At the DFT (r2SCAN) level, Cs2Mg2Br2ClI3 (Pm) (remark: doubtful: it includes the strain energy of another functional's geometry) shows a mixing enthalpy with respect to Pm Cs$_2$Mg$_2$Br$_3$I$_3$ and Pm Cs$_2$Mg$_2$Cl$_3$I$_3$ of 2.158 meV atom⁻¹.